Computed values

crystal  symmetry  system  functional  calculated bandgap energy [eV]
tetragonal AlHfTaO₆  P4₂nm, No. 102  on the lattice of AlGeTaO6  hybrid DFT (HSE06)  4.49